Simulation summary

## CsNa2LiH4 (Cmcm)
r²SCAN results
hole effective mass along the a axis: 1.5 m₀
hole effective mass along the c axis: 1.9 m₀
hole effective mass along the b axis: 2.1 m₀